Simulation summary

We ran PBE on ordered Sc$_{0.5}$In$_{0.5}$N in R$\bar{3}$m and found that its volume is 12.2 Å³ per atom.

When Al$_{4}$Ni$_{3}$ in C2/m (+1% uniaxial strain along [001]) is calculated with PET-OMAD-S (machine-learned potential), the volume is 14.1 Å³ per atom.

When L12 Pd3Fe in Pm-3m is calculated with PET-OMat-S (machine-learned potential), the volume is 14.7 Å³ per atom.

When TaTiN in P4/nmm is calculated with PBE, the volume is 12.8 Å³ per atom.

We ran revPBE+D3(BJ) on BiSbTe3 in R-3m (R-3m order with 33% unlike pairs) and found that its volume is 31.9 Å³ per atom.

When ordered Mg$_{0.75}$Zn$_{0.25}$O in Pm$\bar{3}$m (+1.6% biaxial strain in the (001) plane) is calculated with rigid-ion Morse (force field), the volume is 9.6 Å³ per atom.

We ran LDA on ordered Sn$_{0.2}$Ge$_{0.8}$Se$_{0.4}$Te$_{0.6}$ in I4mm and found that its volume is 25.3 Å³ per atom.

When Li$_{2}$SbNbO$_{6}$ in R$\bar{3}$ (+1.5% uniaxial strain along [0001]) is calculated with MACE-MPA-0 (machine-learned potential), the volume is 11.1 Å³ per atom.

When ordered Na$_{0.5}$Li$_{0.5}$VSe$_{2}$ in P2/m (+1.5% uniaxial strain along [001]) is calculated with PBEsol, the volume is 19.4 Å³ per atom.

When α-PtO$_{2}$ in P$\bar{3}$m1 is calculated with rVV10, the volume is 11.9 Å³ per atom.

We ran PBEsol on LaLi2GaO4 in C2/m (at 10 GPa) and found that its volume is 11.2 Å³ per atom.

When KLiNb2O6 in R32 (at 16 GPa) is calculated with SevenNet-0 (machine-learned potential), the volume is 11.3 Å³ per atom.